First-principles data

1. WIr2Rh (Amm2), neutral Rh-on-W antisite (site 2 of 2), 32-atom cell, from the pure elements: PBEsol defect formation energy 1.7 eV
2. orthorhombic ZrCoGa2 (Cmcm, No. 63), neutral gallium-on-cobalt antisite, 32-atom cell, from the pure elements: HSE06 (remark: doubtful: it includes the strain energy of another functional's geometry) defect formation energy -0.4 eV
3. tetragonal Nb3Pd2 (I4/mmm, No. 139), neutral palladium vacancy, 25-atom cell, Pd-rich: SevenNet-l3i5 (machine-learned potential) defect formation energy 2.5 eV
4. trigonal Ga2Al4N3P3 (P3m1, No. 156), neutral nitrogen vacancy (site 1 of 3), 48-atom cell, from the pure elements: PBEsol defect formation energy 3.7 eV
5. monoclinic RuFeP4 (P2/m, No. 10), neutral ruthenium-on-iron antisite, 24-atom cell, from the pure elements: LDA (remark: doubtful: it includes the strain energy of another functional's geometry) defect formation energy -0.1 eV
6. cubic K2ZrTaO6 (Fm-3m, No. 225), neutral zirconium vacancy, 40-atom cell, from the pure elements: SevenNet-l3i5 (machine-learned potential) defect formation energy 16.1 eV
7. monoclinic CaFeO2Cl (C2/m, No. 12), neutral calcium-on-iron antisite, 30-atom cell, from the pure elements: PBEsol (remark: not the ground state) defect formation energy -3.4 eV
8. Fe3RhCo2 (P4/mmm), neutral Fe-on-Co antisite, 24-atom cell, from the pure elements: PBEsol defect formation energy 0.0 eV
9. cubic MnFe2Al (F-43m, No. 216), neutral iron vacancy (next to 4 Al and 4 Fe), 32-atom cell, from the pure elements: PET-OMat-S (machine-learned potential) defect formation energy 1.5 eV
10. trigonal Mg3Y3PdGa2 (P31m, No. 157), neutral yttrium vacancy, 27-atom cell, from the pure elements: r2SCAN defect formation energy 3.6 eV
11. BaAgAuS2 (C2/m), neutral Ag vacancy, 30-atom cell, from the pure elements: PET-MAD-S 1.6 (machine-learned potential) defect formation energy 0.3 eV
12. tetragonal Au4Ag (I4/mmm, No. 139), neutral gold vacancy (next to 12 Au), 25-atom cell, Ag-rich: HSE06 (remark: doubtful: it includes the strain energy of another functional's geometry) defect formation energy 0.6 eV